Calculated properties

When the reaction [C4H9O3P]H* + HfCp2Me2 → [C4H9O3P]Hf(C5H5)2Me* + CH4 (HfCp2Me2 = bis(cyclopentadienyl)dimethylhafnium) at a full inhibitor layer of butylphosphonic acid (bound by BuPO3H2 + OH* → PC4H10O3* + H2O; 3.4 per nm²) on amorphous SiO<sub>2</sub> with 4.1×10¹⁴ OH/cm² (1.45 nm² of surface per supercell) is calculated with HSE06-D3(BJ)//r²SCAN+rVV10 (remark: not checked against measurements; one patch of a glass that a learned potential made; the slab has a lower form), the ΔE‡ relative to the separated reactants is -0.12 eV, the E<sub>a</sub> from the adsorbed state is 0.74 eV, the reaction energy from the separated reactants to the adsorbed products is -1.97 eV and the reaction energy including product desorption, relative to the separated reactants is -2.13 eV.